{"formula": "Ru(0001) with 1.0 F/nm² on the terrace", "case": "etch step *RuO2 + *F → RuO2F(g) (the Ru is an adatom, and takes F from the terrace), 1.01 nm² cell", "xc": "r2SCAN+rVV10", "remark": "a structure isn't fully relaxed", "ΔE_ZPE for the activation barrier [eV]": 0.00}
{"formula": "Al-terminated C2/m CuAl(001) with one adsorbed C atom per cell", "case": "cut with its top layer 0.22 Å above the next (Al) layer, termination variant 1, 146 Å² surface cell, cell with β = 125°", "xc": "LAK + Boltzmann transport", "remark": "the same calculation in r2SCAN missed its lab check on pure metals; the bare face reconstructs in this cell", "diffuse scattering fraction 1 - p (0 for specular scattering)": 0.690, "excess resistivity × film thickness per surface, thick-film limit, mean over current directions [μΩ cm nm]": 16.23, "Δρ·d per surface, thick-film limit, I ∥ [010] [μΩ cm nm]": 12.51, "Δρ·d per surface, thick-film limit, I ∥ [100] [μΩ cm nm]": 19.93, "diffuse electron scattering cross section per defect [Å²]": 17.4, "Δ(ρt) relative to the clean surface, per defect per nm² [μΩ cm nm]": 4.08}
{"formula": "bare Ir(111)", "case": "surface Ir atom (bonded to 9 Ir, and to Si of the adsorbate; level with the adsorbate-free surface's top heavy atom) beside intact adsorbed SiCl4, coverage 0.98 per nm²", "xc": "PBEsol ΔSCF on r2SCAN+rVV10 geometries", "remark": "its lab check passed, but had no case like this; at best metastable, as a reacted form is lower", "Ir 4f7/2 binding energy (referenced to the Fermi level, calibrated to one measured line) [eV]": 60.51, "ΔE_B(Ir 4f7/2) relative to the substrate line [eV]": -0.30}
{"formula": "polar Pca2₁ phase of Hf₀.₅Zr₀.₅O₂ with 6.25 cat.% La and compensating vacancies on 1.56% of O sites", "case": "(001) film at +1% biaxial strain, one quasi-random Hf15Zr15La2O63 cell, lowest unconstrained path found for polarization reversal in 32 formula units", "xc": "DFT-PBEsol", "remark": "not checked against measurements", "polarization reversal barrier [meV per formula unit]": 19.1}
{"formula": "amorphous InGaZnO4 of low density (5.53 g/cm³)", "case": "O atom (neighbours Zn at 1.86 Å (which has 3 O), In at 2.03 Å (4 O), In at 2.19 Å (6 O); 2.82 Å from the defect) at an O vacancy (charge +2; the missing O was bonded to 2 In and 1 Ga; nearest metals In at 2.4 Å, In at 2.5 Å, Ga at 2.9 Å, Ga at 3.0 Å and Zn at 3.1 Å), 1 eV broadening, energy scale calibrated to ZnO's measured peak", "xc": "r2SCAN with half a core hole", "remark": "not checked against measurements; a learned potential made the glass", "O K-edge σ_abs at peak 1 of 3 [Mb]": 1.06, "O K-edge absorption cross section at the 2nd of 3 peaks [Mb]": 0.84, "σ_peak (O K-edge XAS, peak 3 of 3) [Mb]": 0.47}
{"formula": "amorphous In-Ga oxide (In:Ga = 3:1)", "case": "O atom (bonded to 3 In and 1 Ga at 1.99 to 2.21 Å), defect-free, quenched sample 1", "xc": "LAK on r2SCAN geometries", "remark": "such values missed their lab check; a learned potential made the glass", "C_Q(¹⁷O) [MHz]": -1.91}
{"formula": "otherwise H-covered 4H-SiC(11-20)", "case": "band of the Si-H stretch of SiH3 bonded to C (mixed with the Si-H stretch of SiH bonded to three C; the lower in wavenumber of 2 such; 2 modes per cell) at the reacting site after the step SiH4(g) → SiH3* + H* (at two bonded surface atoms (bare Si and bare C)), 1.1 nm² cell", "xc": "DFT-PBEsol", "remark": "the product may have lower forms", "intensity-weighted centroid of the harmonic frequencies [1/cm]": 2110}
{"formula": "Sn_ad on free-standing ML 2H-MoS₂", "xc": "DFT-HSE06", "remark": "such sites, shapes and spins missed their lab check", "μ_spin, net, at charge +2 [μB]": 0.0, "d_min(Sn–S) in charge state +2 [Å]": 2.64, "height of the Sn atom above the outermost atomic plane (q = +2) [Å]": 1.85, "Q_B(Sn) at q = +2 [e]": 1.25, "μ_spin, net, at charge +1 [μB]": 1, "d_min(Sn–S) in charge state +1 [Å]": 2.69}